tetragonal Cr2TaV5 in I4/mmm by AM05 (remark: doubtful: it includes the strain energy of another functional's geometry) -> mixing energy relative to V3Cr and Ta3Cr in the P4/mmm structure 32.71 meV/atom